DFT results

Q: What does PBE give for tantalum digermanide (P6_222, No. 180)?
A: The lowest optical phonon at the zone centre (negative if imaginary) is 72.94 cm⁻¹.

Task: estimate the PBE result for In2WO6 (P4_2/mnm, No. 136).
Answer: lowest optical phonon at the zone centre (negative if imaginary) 58.90 cm⁻¹

Task: estimate the SevenNet-l3i5 (machine-learned potential) result for Mn2CoPd (P4/mmm).
Answer: lowest optical phonon at the zone centre (negative if imaginary) 124.0 cm⁻¹

As measured, unstrained ZrO2 (phase not stated) has a refractive index of 2.19 (average index). As measured, unstrained ZrO2 (tetragonal, P42/nmc) has an electronic permittivity of 4.9 (average over directions).
Task: estimate the PBE result for rutile-type zirconia ((100)-plane biaxial strain: +2.4%, cell clamped out of plane).
Answer: lowest optical phonon at the zone centre (negative if imaginary) 94.36 cm⁻¹, mean electronic relative permittivity 5.154 and long-wavelength refractive index (mean over directions) 2.270

Q: What does PET-OMat-S (machine-learned potential) give for SnGeSi14 (P-4m2, No. 115)?
A: The lowest optical phonon at the zone centre (negative if imaginary) is 91.76 cm⁻¹.

Q: What does PET-OMat-S (machine-learned potential) give for Pd4GeSi3 (Pm, No. 6)?
A: The lowest optical phonon at the zone centre (negative if imaginary) is 81.86 cm⁻¹.

Q: What does Stillinger-Weber (force field) give for HgCd3S2Te2 (P3m1)?
A: The lowest optical phonon at the zone centre (negative if imaginary) is 36.47 cm⁻¹.

Task: estimate the PET-OMat-S (machine-learned potential) result for VCr5Co4 (P4/mmm).
Answer: lowest optical phonon at the zone centre (negative if imaginary) 81.39 cm⁻¹

Q: What does PET-OMAD-S (machine-learned potential) give for aluminum tantalate (Cmmm, No. 65) ([100]–[001] shear strain: +3.6%)?
A: The lowest optical phonon at the zone centre (negative if imaginary) is 107.0 cm⁻¹.

Q: What does PBEsol give for barium orthoplumbate (Pbam, No. 55) (lattice parameters set to Sr2PbO4 values)?
A: The lowest optical phonon at the zone centre (negative if imaginary) is 57.12 cm⁻¹, the mean electronic relative permittivity is 5.045 and the long-wavelength refractive index (mean over directions) is 2.246.

Q: What does PBEsol give for indium niobate (Cmmm, No. 65)?
A: The lowest optical phonon at the zone centre (negative if imaginary) is -88.82 cm⁻¹.

Q: What does PBEsol give for cubic tungsten trioxide (-1.5% [110] uniaxial strain) (remark: doubtful)?
A: The lowest optical phonon at the zone centre (negative if imaginary) is -301.0 cm⁻¹.